Simulation summary

crystal	space group	case	functional	remark	result
MnW8	I4/mmm	-	r2SCAN	-	paramagnetic Curie temperature θp 300 K
RbWO8P2	P2_1/c	-	r²SCAN+U	-	Rb a-axis RMS displacement at 298 K 0.143 angstrom; u_rms(Rb) along b at 298 K 0.128 angstrom; √⟨u_c²⟩ of Rb at 298 K 0.136 angstrom; W a-axis RMS displacement at 298 K 0.070 angstrom; u_rms(W) along b at 298 K 0.087 angstrom; √⟨u_c²⟩ of W at 298 K 0.081 angstrom
LaCuSe2	P21/c	Mn on Cu's site, in the growth that favours it most	r²SCAN with HSE06 band edges	further charges may be stable	defect formation energy E^f for a mid-gap Fermi level 0.96 eV
H-terminated diamond(001) with a NbPt2 overlayer	-	-	r2SCAN	-	interfacial energy 2.34 J m⁻²
Ir6Rh5Fe	Immm	-	r2SCAN	-	quadrupole asymmetry parameter for iron 0.70
hexagonal VBaSe3	-	-	r²SCAN+SOC	-	Se orbital magnetic moment (spin quantization axis along c) 0.019 Bohr magnetons; Se orbital moment for magnetization along the a axis 0.018 Bohr magnetons
Ag4K2S3	C2/m	conduction electrons	r²SCAN+SOC	The undoped crystal's own electrons and holes change the coefficient by 10 μV/K or more up to 10¹⁸ per cm³ at 600 K and up to 10¹⁹ at 900 K, and the second set's often at heavier doping and lower temperature too. Those values hang on the gap, and on giving electrons and holes the same relaxation time. r2SCAN usually makes a gap too narrow. HSE06 gives these bands a gap of 0.88 eV	Seebeck coefficient at 900 K and a carrier concentration of 1e+18 cm⁻³ -16 uV/K
hexagonal InN(0001)A with a trigonal MgCl2(0001) overlayer	-	-	r²SCAN+rVV10	-	interface dipole Δ 1.19 eV
orthorhombic-I ZrO2	Pbca	substitutional hafnium on the zirconium site, in the growth regime where the defect forms most readily	r²SCAN with HSE06 band edges	further charges may be stable	defect formation energy E^f for a mid-gap Fermi level 0.05 eV
Ac2AuIrO8	P-1	197Au Mössbauer spectrum	r2SCAN	-	gold quadrupole splitting Δ -2.55 mm/s; gold electric field gradient (Vzz) -21.0 ×10²¹ V/m²; quadrupole asymmetry parameter for gold 0.96
Al3ScC3	P6_3/mmc	holes	HSE06+SOC	-	Seebeck coefficient at room temperature and a carrier concentration of 1e+21 cm⁻³ 32 uV/K
In2ZnF4	P2_1/m	-	r²SCAN+rVV10 shifted to the HSE06 gap	-	optical absorption coefficient for vertical transitions at a wavelength of 589 nm 7.8 per μm
Dy4Na5Si4O16F	I-4	temperature: 300 K	r2SCAN	-	4ph percentage of the scattering rate of heat-carrying modes 16
monoclinic AlNbO4	C2/m	Ti on Nb's site	r²SCAN with HSE06 band edges	-	charge-state transition level (0/-1) referenced to the VBM 1.33 eV; charge-state transition level (0/-1) under the CBM 3.78 eV
NiGeSbO6	P-31c	-	r²SCAN+U shifted to the HSE06 gap	-	optical absorption coefficient for vertical transitions at a wavelength of 589 nm 28 per μm
MgCd2ZnO4	Imma	-	GW (G0W0@r²SCAN)	-	computed direct band gap 2.33 eV; bandgap calculated with spin–orbit coupling (SOC) 2.33 eV; computed direct gap Eg,dir with spin-orbit coupling included 2.33 eV